Simulation summary

| formula | symmetry | method | result |
|---|---|---|---|
| Ag4Zr | Pnma | r2SCAN meta-GGA | EFG tensor eigenvalue Vzz for Zr 1.85 ×10²¹ V/m²; η of the EFG at Zr 0.10; magnitude of CQ(Zr) 7.86 MHz; position of the highest-frequency peak in the zirconium NQR spectrum 2.35 MHz |
| TiZnSb | P4/nmm | r2SCAN meta-GGA | elastic modulus c11 131 GPa; elastic modulus c12 53.9 GPa; elastic modulus c13 60.4 GPa; elastic modulus c33 198 GPa; elastic modulus c44 57.6 GPa; elastic modulus c66 56.1 GPa |